{"formula": "Li₃As", "sg": "Pm-3n", "case": "with the lattice vectors of Li₃P", "xc": "r2SCAN", "mean distance to the nearest neighbour [Å]": 2.440, "mean distance from the As site to its 12 nearest neighbours [Å]": 2.650}
{"formula": "K₂ThSnS₄", "sg": "P2/m", "case": "with the lattice vectors of Rb₂ThSnS₄", "xc": "HSE06", "mean distance to the nearest neighbour [Å]": 2.952, "mean distance from the K site to its 6 nearest neighbours [Å]": 3.350}
{"formula": "InGaAs₂O₈", "sg": "P-1", "case": "with the lattice vectors of InGaSb₂O₈", "xc": "r2SCAN", "mean distance to the nearest neighbour [Å]": 1.913, "mean distance from the As site to its 6 nearest neighbours [Å]": 1.924}
{"formula": "Er₃Sb₂Te", "sg": "P-3m1", "case": "with the lattice vectors of Y₃Sb₂Te", "xc": "PBEsol", "mean distance to the nearest neighbour [Å]": 3.040, "mean distance from the Er site to its 6 nearest neighbours [Å]": 3.056}
{"formula": "IrGe", "sg": "P6₃/mmc", "case": "with the lattice vectors of IrSn", "xc": "r2SCAN", "mean distance to the nearest neighbour [Å]": 2.703, "mean distance from the Ge site to its 6 nearest neighbours [Å]": 2.703}
{"formula": "BaCdIn₃", "sg": "I-4m2", "case": "+2% uniaxial deformation along [100], cell otherwise fixed", "xc": "r2SCAN", "mean distance to the nearest neighbour [Å]": 3.085, "shortest distance from Ba to its first shell of neighbours [Å]": 3.766, "longest distance from Ba to its first shell of neighbours [Å]": 3.983}
{"formula": "Mo₃S₅Se", "sg": "R3", "case": "with the lattice vectors of Zr₃S₅Se", "xc": "r2SCAN+rVV10", "mean distance to the nearest neighbour [Å]": 2.420, "mean distance from the Mo site to its 6 nearest neighbours [Å]": 2.557}
{"formula": "ordered Hg₀.₄Cd₀.₆S", "sg": "R3m", "case": "with the lattice vectors of Hg₂Zn₃S₅", "xc": "r2SCAN", "mean distance to the nearest neighbour [Å]": 2.417, "mean distance from the Cd site to its 4 nearest neighbours [Å]": 2.418}
{"formula": "Ti₂MoVN₄", "sg": "P3m1", "case": "with the lattice vectors of Cr₂MoVN₄", "xc": "r2SCAN", "mean distance to the nearest neighbour [Å]": 2.052, "mean distance from the Ti site to its 6 nearest neighbours [Å]": 2.071}
{"formula": "ordered Ba₀.₈Ca₀.₂Se", "sg": "R-3m", "case": "shear strain of +3.38% between the [0001] and [1-100] directions", "xc": "PBEsol", "mean distance to the nearest neighbour [Å]": 3.138, "shortest distance from Se to its first shell of neighbours [Å]": 2.991, "longest distance from Se to its first shell of neighbours [Å]": 3.276}
{"formula": "SrPt₂Hg₃", "sg": "P6/mmm", "case": "with the lattice vectors of SrPt₂Zn₃", "xc": "PBEsol", "mean distance to the nearest neighbour [Å]": 2.689, "mean distance from the Hg site to its 8 nearest neighbours [Å]": 2.674}
{"formula": "Sr₂HgO₃", "sg": "R-3m", "case": "with the lattice vectors of Ba₂HgO₃", "xc": "HSE06", "mean distance to the nearest neighbour [Å]": 2.357, "mean distance from the Sr site to its 6 nearest neighbours [Å]": 2.727}
{"formula": "AlB₂", "sg": "P6/mmm", "case": "+2.4% uniaxial deformation along [11-20], cell otherwise fixed", "xc": "r2SCAN", "mean distance to the nearest neighbour [Å]": 1.946, "shortest distance from B to its first shell of neighbours [Å]": 1.731, "longest distance from B to its first shell of neighbours [Å]": 1.759}
{"formula": "Ti₃Au₂NiInAl₂", "sg": "Amm2", "case": "with the lattice vectors of Ti₃Ir₂NiInAl₂", "xc": "r2SCAN", "mean distance to the nearest neighbour [Å]": 2.548, "mean distance from the Au site to its 11 nearest neighbours [Å]": 2.780}
{"formula": "Ag₂HgSnS₄", "sg": "I-42m", "case": "+1% uniaxial deformation along [001], cell otherwise fixed", "xc": "r2SCAN", "mean distance to the nearest neighbour [Å]": 2.482, "shortest distance from Ag to its first shell of neighbours [Å]": 2.557, "longest distance from Ag to its first shell of neighbours [Å]": 2.557}
{"formula": "CdAc₂O₄", "sg": "I4/mmm", "xc": "r2SCAN", "mean distance to the nearest neighbour [Å]": 2.237, "lattice constant a [Å]": 4.237, "lattice constant c [Å]": 13.09, "mean distance from the Cd site to its 4 nearest neighbours [Å]": 2.118}
{"formula": "BaPdTe", "sg": "F-43m", "case": "with the lattice vectors of CaPdTe", "xc": "r2SCAN", "mean distance to the nearest neighbour [Å]": 2.881, "mean distance from the Ba site to its 4 nearest neighbours [Å]": 2.881}
{"formula": "SnSi4", "sg": "Imm2", "case": "on the lattice of GeSi4", "xc": "r2SCAN", "mean distance to the nearest neighbour [Å]": 2.329, "mean distance from the Sn site to its 4 nearest neighbours [Å]": 2.496}
{"formula": "Sr₃Zn₂P₄", "sg": "C2/m", "case": "with the lattice vectors of Ba₃Zn₂P₄", "xc": "r2SCAN", "mean distance to the nearest neighbour [Å]": 2.708, "mean distance from the Sr site to its 12 nearest neighbours [Å]": 3.429}
{"formula": "Sr2Ru4Ge2AsP", "sg": "Amm2", "case": "+2% biaxial strain in the (100) plane, other dimensions held", "xc": "r2SCAN", "mean distance to the nearest neighbour [Å]": 2.554, "shortest distance from Ge to its first shell of neighbours [Å]": 2.435, "longest distance from Ge to its first shell of neighbours [Å]": 2.445}
{"formula": "Lu₃TeS₂", "sg": "P-3m1", "case": "with the lattice vectors of La₃TeS₂", "xc": "r2SCAN", "mean distance to the nearest neighbour [Å]": 2.955, "mean distance from the Lu site to its 6 nearest neighbours [Å]": 3.061}
{"formula": "Al2BPAs2", "sg": "P3m1", "case": "+1% biaxial strain in the (0001) plane, other dimensions held", "xc": "r2SCAN", "mean distance to the nearest neighbour [Å]": 2.263, "shortest distance from Al to its first shell of neighbours [Å]": 2.370, "longest distance from Al to its first shell of neighbours [Å]": 2.438}
{"formula": "CsRbPb2STe2", "sg": "Cm", "case": "+1.8% shear strain between [001] and [010]", "xc": "r2SCAN", "mean distance to the nearest neighbour [Å]": 3.059, "shortest distance from S to its first shell of neighbours [Å]": 2.714, "longest distance from S to its first shell of neighbours [Å]": 2.718}
{"formula": "Cd₂Hg₂ZnSe₅", "sg": "Cm", "case": "with the lattice vectors of Cd₂Hg₂ZnS₅", "xc": "r2SCAN", "mean distance to the nearest neighbour [Å]": 2.469, "mean distance from the Se site to its 4 nearest neighbours [Å]": 2.513}